Simulation summary

Task: estimate the HISS result for the (11-20) rhombohedral Mg2 S1 Se4 Zn3 surface in R3m (film 4.0 angstroms in thickness).
Answer: calculated band gap 3.79 eV

Q: What does HSE give for Sr2AgGa in Amm2?
A: The calculated band gap is 0.00 eV.